Computed values

bare GaN(10-10) surface, recoil ejection of Ga from the surface, Ga held by 3 Ga-N bonds to the surface, 0.26 Å below the outermost atom, knocked at 25° to the outward normal with a random open azimuth, 10.73 eV recoil, single trajectory, 0.99 nm² slab cell, 0 K by r2SCAN molecular dynamics => force on gallium directed back towards the surface at 105.38 fs 0.99 eV/Å, force on gallium directed back towards the surface at 130.64 fs 0.58 eV/Å